Computed values

| crystal | system | theory | remark | result |
|---|---|---|---|---|
| low-density amorphous structure of InGaZnO₄ at 4.75 grams per cubic centimetre | Zn atom (neighbours O at 1.89, 2.02 and 2.11 Å; H at 1.75 Å; nearest metal Ga at 2.82 Å; 1.71 Å from the defect) at an O vacancy holding one H (charge 0; as H on metal; the missing O was bonded to 1 In, 1 Ga and 1 Zn; nearest metals Zn at 1.7 Å, Ga at 1.9 Å, In at 2.8 Å, Ga at 3.2 Å and Zn at 3.7 Å) | LAK on r2SCAN geometries | a learned potential made the glass; it may ionize in a larger cell; this form is never the stable one in HSE06 | s contribution to the local spin moment in the PAW sphere 0.014 electrons; p component of the local spin magnetization in the PAW sphere 0.013 electrons; d contribution to the atomic spin moment inside the PAW sphere 0.006 electrons |
| a-In–Ga–Zn–O with cation ratio In:Ga:Zn = 2:1:1 | O atom (bonded to 2 In, 1 Ga and 1 Zn; 3.26 Å from the defect) at an O vacancy holding two H (charge +2; as one H on metal and a hydroxyl; the missing O was bonded to 1 In, 1 Ga and 1 Zn; nearest metals Ga at 1.8 Å, Zn at 2.1 Å, In at 2.1 Å, Ga at 3.0 Å and Zn at 3.6 Å) | HSE06 on r2SCAN geometries | such values missed their lab check; a learned potential made the glass; includes a lasting rearrangement of the glass | C_Q(¹⁷O) 3.41 MHz |
| amorphous In-Ga-Zn oxide (In:Ga:Zn = 1:1:2) | O atom (bonded to 1 Ga and 2 Zn at 1.83 to 1.95 Å), defect-free, quenched sample 4 | HSE06 on r2SCAN geometries | such values missed their lab check; a learned potential made the glass | C_Q(¹⁷O) 5.19 MHz |
| Mo(110)-(2×1) with 0.5 ML of O in threefold hollow sites | intact adsorbed N2O, coverage 0.89 per nm² | r2SCAN on r2SCAN+rVV10 geometries | at best metastable, as a reacted form is lower | electron work function (EWF) with adsorbate 5.55 eV |